First-principles data

An O atom (bonded to 1 In, 1 Ga and 2 Zn; 3.01 Å from the defect) at an O vacancy holding one H (charge +1; as H on metal; the missing O was bonded to 1 Ga and 2 Zn; nearest metals Ga at 1.9 Å, Zn at 2.1 Å, Zn at 2.2 Å, Zn at 3.0 Å and Ga at 3.0 Å) in amorphous InGaZnO4 of low density (5.24 g/cm³) was studied in r²SCAN (remark: not checked against measurements; a learned potential made the glass; includes a lasting rearrangement of the glass; without the cell's charged background, about 0.2 eV higher per unit of positive charge; with the core hole its sign may differ), where its initial-state O 1s core-level binding energy shift relative to the O average in the defect-free film equals 0.47 eV and its O 1s BE shift (initial state only, same atom, defective minus pristine) equals 0.20 eV.